Within r²SCAN+rVV10, InMe3 adsorbed on GaAs(100)-(2×2), ending in As dimers with one H each (coverage 0.78 per nm², reacted: split into InC2H6 (on As) and CH3 (on As), 1 In-C bond opened) (remark: not checked against measurements; other products may be lower) is found to have an E_ads for reactive adsorption from the gas phase (negative if exothermic) of -1.84 eV.
Within HSE06+D3(BJ)//r²SCAN+rVV10, a single Pt adatom on Si(111), with one Cl on each top Si atom (remark: the same calculation in r2SCAN+rVV10 missed its lab check on metal adatoms; the adatom is metastable, as it's lower once it enters or rearranges the surface; it lies within the top layers, so is no ordinary adatom) is found to have an atomic adsorption energy with respect to the isolated atom (negative means binding) of -4.649 eV.
Within transition-state theory on RPBE//r²SCAN+rVV10, the reaction H(g) + SiH2Cl* → SiH2* + HCl(g) (abstraction by a radical) at a surface C atom on otherwise H-covered diamond(111) (a neighbouring C bears H, 0.88 nm² cell) (remark: r2SCAN+rVV10 missed its lab check on barriers) is found to have a log10 of the gas-surface reaction rate in s⁻¹ per free site at a reactant gas pressure of 1 Torr and 700 °C of 3.8, a log10 of the gas-surface reaction rate in s⁻¹ per free site at a reactant gas pressure of 1 Torr and 900 °C of 4.1 and a log10 of the gas-surface reaction rate in s⁻¹ per free site at a reactant gas pressure of 1 Torr and 1100 °C of 4.3.
the complex of Ga(C2H5)3 with atomic fluorine that precedes the gas-phase abstraction yielding Ga(CH3CH)(C2H5)2 and HF (spin-1/2 state) was studied in ωB97X-D3(BJ), where its r(C–H) of the scissile bond equals 1.10 angstrom, its MBO(C–H) for the bond broken during the reaction equals 0.94, its d(F–H) for the bond formed by the reaction equals 2.97 angstrom and its F–H Mayer BO (bond made in the reaction) equals 0.00.